Computed values

1. GB diffusion of Ge in bcc Mo (along the Σ5(310)[001] STGB): r²SCAN (remark: this method missed its lab check) segregation energy relative to the most stable site in bulk Mo (negative = favourable) -0.63 eV